[HISS] MgCd₅S₂Te₄ (P3m1), at 3 gigapascals: calculated bandgap = 1.47 eV